[r2SCAN+rVV10] InTeI in P21/c: shear modulus = 6.9 GPa, Young's modulus = 17.9 GPa, Poisson ratio = 0.30, density = 5.24 g/cm³, hydrostatic bulk modulus = 13.3 GPa, universal anisotropy index = 3.5 [expt.: density = 5.07 g/cm³ (monoclinic, experimental density, not X-ray)]
[DFT-r2SCAN] Co2Pd2AsP in P4mm: quadrupole coupling size (As) = 39.0 MHz, highest NQR line (As) = 19.5 MHz, field gradient Vzz (P) = -1.12 ×10²¹ V/m², field gradient's asymmetry (P) = 0.00
[DFT-r2SCAN] Ba5Re3O15Cl in P63cm: distance to the next valence band = 0.00 eV
[DFT-r2SCAN] FrCu2F6 in I41/amd: states at the Fermi level per eV per atom of its element (Cu 3d) = 0.32, states at the Fermi level per eV per atom of its element (F 2p) = 0.052
[DFT-r2SCAN] cubic Laves phase HfNi2: bulk modulus = 195 GPa
[DFT-r2SCAN] KBiIF3 in C2/m: nearest neighbours (Bi–F) = 2.09 Å, nearest neighbours (K–F) = 2.65 Å, nearest neighbours (I–F) = 3.50 Å
[DFT-r2SCAN] Ti2VAuN in P4/mmm: electrons per atom (filled shells, Ti 3d) = 2.8, band centre from the Fermi level (filled shells, Ti 3d) = -2.35 eV, electrons per atom (filled shells, V 3d) = 3.8, band centre from the Fermi level (filled shells, V 3d) = -1.94 eV, electrons per atom (filled shells, Au 5d) = 9.5, band centre from the Fermi level (filled shells, Au 5d) = -5.33 eV
[DFT-r2SCAN] Zr2OsPtSb2 in I-42d: mean electron effective mass = 1.30 electron masses
[DFT-r2SCAN] NaLi2Bi in Fm-3m: nearest neighbours (Li–Bi) = 3.01 Å, nearest neighbours (Na–Li) = 3.01 Å
[DFT-r2SCAN] Ag3Al4 in I4mm: states at the Fermi level = 0.30 per eV per atom
[DFT-HSE06] NaRhF4 in P21/c: theoretical band gap = 3.17 eV
[DFT-r2SCAN] Ce6Pd13Cd4 in Im-3m: electrons per atom (filled shells, Cd 4d) = 9.9, band centre from the Fermi level (filled shells, Cd 4d) = -9.16 eV